Calculated properties

Calculations on Mg2Zn3O5 (#160) with DFT (PBEsol) yield an electron effective mass of 0.23 m₀.

With DFT (PBEsol), we obtain for Y2ScInN4 (#160) (+1.2% biaxial strain in the (11-20) plane) (remark: doubtful) an electron effective mass of 0.35 m₀.

Calculations on Al8As7Sb (Pm) (+2.4% uniaxial strain along [010], other dimensions held) with TPSS yield an electron effective mass of 0.29 m₀.

Calculations on Ba4PbHf5O15 (P4/mmm) with mBJ yield an electron effective mass of 0.96 m₀.

With r2SCAN meta-GGA, we obtain for Cu4In3GaO8 (#10) an electron effective mass of 0.48 m₀.

With PBE+D3(BJ), we obtain for MgCd2SnO4 (#38) an electron effective mass of 0.35 m₀.

With GFN1-xTB (tight binding), we obtain for boron phosphide (#187) (-2% biaxial strain in the (0001) plane) (remark: doubtful) an electron effective mass of 0.72 m₀. Measurements on unstrained BP (zincblende, F-43m) find an electron mass of 0.67 m_e (300 K).

With r2SCAN+rVV10, we obtain for SnGeO3 (C2/m) (-1.5% biaxial strain in the (001) plane) (remark: doubtful) an electron effective mass of 0.27 m₀.

Calculations on TaVO5 (P21/m) (+2.4% biaxial strain in the (001) plane) with DFT (PBEsol) yield an electron effective mass of 2.73 m₀.

Calculations on brownmillerite Sr2In2O5 (#46) (+1.6% uniaxial strain along [100], other dimensions held) with r2SCAN meta-GGA yield an electron effective mass of 0.31 m₀.

With optB88-vdW, we obtain for MgHgW2O8 (#3) an electron effective mass of 1.70 m₀.

Calculations on scandium aluminate (#155) (R32 order with 88% unlike pairs) with DFT (PBE) yield an electron effective mass of 1.14 m₀.

Calculations on MgZrCSe (P3m1) with vdW-DF yield an electron effective mass of 1.18 m₀.

With r2SCAN meta-GGA, we obtain for Li2AsPS6 (#8) (+3% biaxial strain in the (100) plane) an electron effective mass of 2.13 m₀.

With DFT (PBEsol), we obtain for 2H-tungsten diselenide (-3% biaxial strain in the (0001) plane) an electron effective mass of 0.36 m₀.

Calculations on Mo4Se7Te (Pm) (+3% biaxial strain in the (001) plane) with r2SCAN+rVV10 yield an electron effective mass of 0.68 m₀.

With DFT (PBE), we obtain for yttrium niobate (#14) (remark: doubtful) an electron effective mass of 0.67 m₀.

With DFT (PBEsol), we obtain for In3AlP4 (#160) an electron effective mass of 0.09 m₀.

Calculations on a sheet of Sc2Se2Te (+1.5% biaxial strain in its plane) with GLLB-SC yield an electron effective mass of 0.59 m₀.

Calculations on InGa2Al2As5 (#8) (-2% uniaxial strain along [010]) with DFT (PBEsol) yield an electron effective mass of 0.04 m₀.

Calculations on Ge8SSe7 (#6) with rev-vdW-DF2 yield an electron effective mass of 0.24 m₀.

Calculations on mercuric sulfate (#216) (at 6 GPa) with PBE+SOC yield an electron effective mass of 0.51 m₀.

Calculations on indium tantalate (#65) with DFT (PBEsol) yield an electron effective mass of 0.63 m₀.

Calculations on GeSi2N4 (#6) (+1.2% biaxial strain in the (001) plane) with GFN1-xTB (tight binding) yield an electron effective mass of 0.84 m₀.

With AM05, we obtain for Ga2AlPAs2 (#156) (-1.5% biaxial strain in the (11-20) plane) (remark: doubtful) an electron effective mass of 0.36 m₀.

With r2SCAN meta-GGA, we obtain for a 2D form of germanium monoselenide (+6% biaxial strain in its plane) an electron effective mass of 0.30 m₀.

With rev-vdW-DF2, we obtain for Lu4Ti3O12 (R-3) (at 8 GPa) an electron effective mass of 1.31 m₀.

With PBE+D3, we obtain for Ge3Si3N8 (#146) an electron effective mass of 0.34 m₀.

Calculations on indium zinc sulfide (#39) with r2SCAN meta-GGA yield an electron effective mass of 0.22 m₀.

Calculations on HfZrBr8 (#3) with optB88-vdW (remark: doubtful) yield an electron effective mass of 5.09 m₀.

With DFT (PBEsol), we obtain for aluminium niobate (#60) (-2.4% biaxial strain in the (001) plane) an electron effective mass of 1.11 m₀.

With DFT (PBEsol), we obtain for Ba2LiGaO4 (#123) an electron effective mass of 0.31 m₀.